MgRhSi2 in Cmcm, neutral Rh-on-Si antisite, 32-atom cell
functional: r2SCAN+SOC
mean density of states in a window of roughly ±0.4 eV centred on EF: 0.302 states/eV per atom

Ca2Zn7Al in P-4m2, Ta dopant on a Ca site, site fraction 1/8
functional: HSE06
mean density of states in a window of roughly ±0.4 eV centred on EF: 0.365 states/eV per atom